DFT results

| Crystal | Space group | Theory | r2SCAN electronic dielectric constant |
|---|---|---|---|
| LiAlSi2C3 | Cmc21 | DFT (r2SCAN) | 7.04 |
| ordered Hf0.5Zr0.5FeRuSi | P-4m2, no. 115 | DFT (r2SCAN) | 26.03 |
| ordered In0.25Al0.75P | P-43m, no. 215 | DFT (r2SCAN) | 7.85 |
| ordered Cd0.5Zn0.5GeN2 | I-4, no. 82 | DFT (r2SCAN) | 6.01 |
| BaPb9W10O40 | I-4, no. 82 | DFT (r2SCAN) | 4.41 |
| β-NaLiSO4 | P31c | DFT (r2SCAN) | 2.25 |
| BaCaMg4N4 | P-3m1 | DFT (r2SCAN) | 5.80 |
| ZnIn2GeN4 | Pna21, no. 33 | DFT (r2SCAN) | 6.76 |